Simulation summary

Q: What does DFT (PBE) give for HfTa3C4 (space group C2/m) (-1% (100) biaxial strain)?
A: The density of states within about 0.2 eV of the Fermi level is 0.278 states/eV per atom.